Calculated properties

According to r2SCAN, Ta5NbN3 in Cm has a density of states N(E) averaged over approximately EF ± 0.2 eV of 0.336 states/eV per atom.
According to r2SCAN, Pb2Si3 in C2/m has a density of states N(E) averaged over approximately EF ± 0.2 eV of 0.066 states/eV per atom.
At the PBE level, hexagonal close-packed Rb shows a density of states N(E) averaged over approximately EF ± 0.2 eV of 0.909 states/eV per atom.
According to r2SCAN, Ga2NP in P3m1 (+2.4% uniaxial strain along [0001], other dimensions held) has a density of states N(E) averaged over approximately EF ± 0.2 eV of 0.074 states/eV per atom, a strain energy of 7.589 meV atom⁻¹ and a uniaxial stress (+ tensile, − compressive) of 6.208 GPa.
According to r2SCAN, Ag2InSn in P3m1 (+2% biaxial strain in the (0001) plane) (remark: doubtful) has a density of states N(E) averaged over approximately EF ± 0.2 eV of 0.335 states/eV per atom.
According to PBEsol+D3, InSb in Pmmn, no. 59 has a density of states N(E) averaged over approximately EF ± 0.2 eV of 0.432 states/eV per atom and an average Fermi velocity of 10.02 10⁵ m/s.
According to SCAN, AgInBi in Imm2, no. 44 has a density of states N(E) averaged over approximately EF ± 0.2 eV of 0.402 states/eV per atom and an average Fermi velocity of 10.36 10⁵ m/s.
At the r2SCAN level, gamma-MoC in P6̄m2, no. 187 shows a density of states N(E) averaged over approximately EF ± 0.2 eV of 0.197 states/eV per atom and an average Fermi velocity of 5.836 10⁵ m/s.
At the PBEsol level, W₂Re in Fmmm, no. 69 shows a density of states N(E) averaged over approximately EF ± 0.2 eV of 0.758 states/eV per atom and an average Fermi velocity of 6.738 10⁵ m/s.
At the PBE level, a 2D form of HfTaSe₂Te₂ (+4% uniaxial strain along a shortest lattice vector) shows a density of states N(E) averaged over approximately EF ± 0.2 eV of 0.479 states/eV per atom.
At the PBEsol level, L21 Ni₂ZnGe (at 6 GPa) shows a density of states N(E) averaged over approximately EF ± 0.2 eV of 0.445 states/eV per atom and an average Fermi velocity of 6.731 10⁵ m/s.
According to PBE, LiPtGa₂ in Fm3̄m, no. 225 has a density of states N(E) averaged over approximately EF ± 0.2 eV of 0.224 states/eV per atom and an average Fermi velocity of 10.78 10⁵ m/s.
At the PBEsol level, Fe₇Ni in Im3̄m, no. 229 shows a density of states N(E) averaged over approximately EF ± 0.2 eV of 0.840 states/eV per atom, a near-EF spin polarization of -30.77 % and a highest spin magnetic moment among all atomic sites of 2.626 Bohr magnetons.
At the BLYP level, TiAgAl₂ in R3m, no. 160 shows a density of states N(E) averaged over approximately EF ± 0.2 eV of 0.759 states/eV per atom and an average Fermi velocity of 2.798 10⁵ m/s.
At the r2SCAN level, Mn₂CuAl in Pmmm, no. 47 (+2.25% shear strain between [010] and [100]) shows a density of states N(E) averaged over approximately EF ± 0.2 eV of 0.608 states/eV per atom, an average Fermi velocity of 3.726 10⁵ m/s, a near-EF spin polarization of -53.21 % and a highest spin magnetic moment among all atomic sites of 3.255 Bohr magnetons.
At the PBE+D2 level, Fe₂Co₃Cu₃ in P4mm, no. 99 (+3.6% biaxial strain in the (001) plane) shows a density of states N(E) averaged over approximately EF ± 0.2 eV of 0.788 states/eV per atom, a near-EF spin polarization of -61.75 % and a highest spin magnetic moment among all atomic sites of 2.765 Bohr magnetons.